Compound, Space group, Case, Method, Result
NbIr2Rh, P4/mmm, -, HSE06 hybrid DFT, elastic constant C33 546.9 GPa; elastic constant C44 257.8 GPa; Poisson's ratio (Hill average) 0.234
double perovskite Sr2ScNbO6(0 1 0) slab, P21/c, 11.4 Å film, HSE03, calculated band gap 4.23 eV